With PBE, we obtain for double perovskite Sr2MgWO6 (No. 87) (-3% biaxial strain parallel to (001), zero out-of-plane strain) (remark: doubtful) a mh* (harmonic average over directions) of 2.141 m_0.
Calculations on LaAu (No. 63) with vdW-DF2 (remark: doubtful: the pseudopotential, basis or grid may have caused an error; without LO-TO splitting) yield a highest-frequency Γ mode without LO–TO splitting of 112 cm-1.
With MACE-MPA-0 (machine-learned potential), we obtain for Cd2ScAl3O8 (No. 166) a modulus of rigidity (Hill average) of 64.57 GPa, an E_VRH of 170.7 GPa, an elastic tensor component C11 of 252.1 GPa, an elastic tensor component C12 of 101.4 GPa, an elastic tensor component C13 of 99.68 GPa and an elastic tensor component C33 of 342.4 GPa.
With LDA, we obtain for PbSc2Te4 (No. 166) a V/N of 29.4 Å³ per atom.
With PBEsol, we obtain for NbP (F-43m) a ΔHf of -0.02 eV per atom.
With rev-vdW-DF2, we obtain for ordered MoSe0.5Te1.5 (No. 187) (-1% biaxial strain parallel to (0001)) an energy relative to the unstrained structure of 2.713 meV atom⁻¹ and an average in-plane stress (tensile positive) of -1.727 GPa.
With MS2, we obtain for a two-dimensional crystal of SnSe a CBM depth below vacuum of 3.62 eV.
With EAM (force field), we obtain for CoMg2 (No. 164) a bulk elastic modulus of 62 GPa.
With PBE, we obtain for Pb7S4Se3 (R-3m) (remark: doubtful) a conduction-band effective mass of 0.14 m_0.
With PET-MAD-S 1.6 (machine-learned potential), we obtain for InAlN2 (P3m1) a modulus of rigidity (Hill average) of 83.53 GPa, an E_VRH of 215.4 GPa, an elastic tensor component C11 of 283.1 GPa, an elastic tensor component C12 of 115.4 GPa, an elastic tensor component C13 of 96.80 GPa and an elastic tensor component C33 of 353.9 GPa.
With PBE, we obtain for Na2Bi2SO3 (No. 44) (at 4 GPa) a calculated minimum direct band gap of 1.554 eV.
With r2SCAN, we obtain for CdHgZn2S4 (No. 156) a calculated minimum direct band gap of 1.148 eV.
With PBE+D3(BJ), we obtain for HfSSe (No. 160) (lattice parameters set to MoSSe values) a lowest ω_opt(Γ) (< 0 if imaginary) of 77.72 cm-1.
With PET-MAD-S 1.6 (machine-learned potential), we obtain for Ga2S2Te (No. 139) (remark: without LO-TO splitting) a highest-frequency Γ mode without LO–TO splitting of 248 cm-1.
With PBEsol, we obtain for Au4VO4 (No. 121) a ρ of 11.20 g/cm3, an average nearest-neighbor distance of 1.957 Å, a unit cell dimension a of 8.151 Å, a lattice parameter c of 4.028 Å and an average nearest-neighbor distance at the 3-coordinate Au site of 2.404 Å.
Calculations on Li5NCl2 (No. 166) with PBEsol yield a unit cell dimension a of 3.605 Å, a lattice parameter c of 28.36 Å, a ρ of 1.867 g/cm3, an average nearest-neighbor distance of 2.178 Å, a shortest Li nearest-neighbour distance of 1.907 Å and a d_max from Li to its first coordination shell of 2.540 Å.